Computed values

magnesium oxide (MgO), vacancy-scandium pair (V_Mg–Sc_Mg), charge +2, spin 3/2, about C2v symmetry; PBEsol on HSE06 geometries; net spin on all the Mg atoms -0.04 electrons; net spin on all the O atoms 3.04 electrons; net spin on all the Sc atoms 0.00 electrons